the Boltzmann equation for a metal (r²SCAN, scaled by Ziman's formula, with PBEsol's spin-orbit correction) predicts that orthorhombic Au3Ba2Si (Imm2, No. 44) (spin-orbit: if heavy) has a phonon contribution to the resistivity at 77 K from Ziman's formula with the r2SCAN functional and any spin-orbit coupling (SOC) correction of 13.29 μΩ cm. the Boltzmann equation for a metal (r²SCAN, scaled by Ziman's formula, with PBEsol's spin-orbit correction) predicts that rhombohedral ThLaN2 (R-3m, No. 166) has a phonon contribution to the resistivity at 77 K from Ziman's formula with the r2SCAN functional and any spin-orbit coupling (SOC) correction of 2.39 μΩ cm. the Boltzmann equation for a metal (r²SCAN, scaled by Ziman's formula, with PBEsol's spin-orbit correction) gives hexagonal PbPt (spin-orbit: if heavy) a phonon contribution to the resistivity at 77 K from Ziman's formula with the r2SCAN functional and any spin-orbit coupling (SOC) correction of 4.68 μΩ cm. the Boltzmann equation for a metal (r²SCAN, scaled by Ziman's formula, with PBEsol's spin-orbit correction) predicts that orthorhombic IrCa2Sr (Cmcm, No. 63) has a phonon contribution to the resistivity at 77 K from Ziman's formula with the r2SCAN functional and any spin-orbit coupling (SOC) correction of 7.13 μΩ cm.